Simulation summary

According to r²SCAN, Cs3PS3 [R3m] (remark: doubtful) has a hole mass (harmonic mean over directions) of 2.369 m_e. At the GGA-PBEsol level, trigonal SrCdSbH [No. 156] (remark: doubtful) shows a mean electronic relative permittivity of 11.80 and a long-wavelength refractive index (mean over directions) of 3.435. According to MACE-MPA-0 (machine-learned potential), tetragonal MgScZr [No. 129] has an elastic constant C44 of 43.72 GPa, a Poisson's ratio (Hill average) of 0.258, a longitudinal speed of sound in a polycrystal of 4.755 km/s, a transverse speed of sound in a polycrystal of 2.718 km/s and an elastic Debye temperature of 314.3 K. According to rVV10, trigonal SnHfS$_{2}$Se$_{2}$ [No. 156] (with the lattice vectors of SnPtS$_{2}$Se$_{2}$) (remark: without LO-TO splitting) has a top optical phonon of 321 cm-1. According to GGA-PBEsol, monoclinic Tl$_{2}$ZrCl$_{4}$Br$_{2}$ [No. 12] has an energy of formation of -1.5 eV/atom. According to r²SCAN+rVV10, trigonal RbCaSbCl$_{6}$ [No. 149] has a calculated smallest direct gap of 3.780 eV. According to r²SCAN+D3(BJ), InGaS2 [R3m] has a calculated smallest direct gap of 1.538 eV. According to PET-MAD-S 1.6 (machine-learned potential), tetragonal Sc$_{4}$La [No. 87] has an elastic constant C44 of 31.32 GPa, a Poisson's ratio (Hill average) of 0.313, a longitudinal speed of sound in a polycrystal of 4.083 km/s, a transverse speed of sound in a polycrystal of 2.132 km/s and an elastic Debye temperature of 235.9 K.